crystal; theory; log10 of the rate constant of the forward reaction in s⁻¹ at 200 °C; log10 of the rate constant of the forward reaction in s⁻¹ at 300 °C; log10 of the rate constant of the forward reaction in s⁻¹ at 400 °C
*Mo(NH)(CO)4 → *Mo(CO)4 + *NH on β-Mo2N(001) (Mo/N-terminated); harmonic transition-state theory on RPBE//rev-vdW-DF2; 6.8; 8.0; 8.8